one Pd adatom on free-standing monolayer 1H-MoS2 with one Mo replaced by Nb, as-landed position, N_sheet = 81 with PBC; r2SCAN+rVV10; highest filled level relative to the vacuum (on the atom's side): -5.78 eV; lowest empty level relative to the vacuum (on the atom's side): -5.51 eV